Simulation summary

MoNiAu2 [P4mm, No. 99] | r²SCAN | DOS within ~0.4 eV of E_F: 0.666 states/eV per atom
La5Ru2Ga [Fmmm, No. 69], substitutional Zn impurity at the Ga site, 1 in every 4 substituted | r²SCAN (remark: doubtful: the cells may differ in a second way, such as a distortion that only some of them made, so their differences needn't come from the stated change) | substitutional energy: 0.74 eV
Pt4S4Se3Te [Pm], neutral S-on-Pt antisite (site 2 of 4), 24-atom cell | vdW-DF2 | DOS within ~0.4 eV of E_F: 0.208 states/eV per atom
TaCoAl2 (110) surface [P4/mmm, No. 123], thickness t = 6.0 Å | LDA | DOS within ~0.2 eV of E_F: 0.984 states/eV per atom | largest single-site spin moment (m_max): 0.359 Bohr magnetons